DFT results

formula	system	functional	remark	result
polar orthorhombic (Pca21) ZrO2 with Gd on 3.12% of the cation sites, Ga on 3.12% of the cation sites and compensating vacancies on 1.56% of the O sites	stress-free, one quasi-random Zr30GdGaO63 cell	DFT-LDA	not checked against measurements	mean optical dielectric constant 5.42
OH-terminated amorphous SiO2 (4.1 OH nm⁻²)	reaction Mo(CO)6 → Mo(CO)5* + CO at a full inhibitor layer of CF3COOH (bound by CF3COOH + OH* → C2O2F3* + H2O; 3.4 per nm²), less one molecule per cell,, 1.45 nm² periodic slab, gas held at 10 Pa	transition-state theory on rev-vdW-DF2//r2SCAN+rVV10	not checked against measurements; one patch of a glass that a learned potential made; the slab has a lower form; with estimated vibrations	log10 of the net rate per site in s⁻¹ at 150 °C, ignoring competing reactions -12.7; log10 of the net rate per site in s⁻¹ at 250 °C, ignoring competing reactions -10.3; log10 of the net rate per site in s⁻¹ at 350 °C, ignoring competing reactions -8.7
w-AlN:Gd with Gd at 8.33% of cation sites	(0001) epitaxial film, -3% biaxial strain, alloy modeled by one Al44Gd4N48 SQS	r2SCAN+rVV10	this method missed its lab check	high-frequency dielectric constant perpendicular to the c axis 4.49; out-of-plane optical dielectric constant (parallel to c) 4.71
non-crystalline In–Ga–Zn oxide with [In]:[Ga]:[Zn] = 3:1:2	In atom (bonded to 6 O; 2.68 Å from the defect) at interstitial H (charge +1; as a hydroxyl; nearest metals Zn at 2.4 Å, In at 2.5 Å, In at 2.7 Å, Ga at 3.0 Å and In at 3.0 Å)	r2SCAN meta-GGA	such values missed their lab check, which had only other elements; a learned potential made the glass	¹¹⁵In C_Q 213 MHz; EFG tensor asymmetry 0.30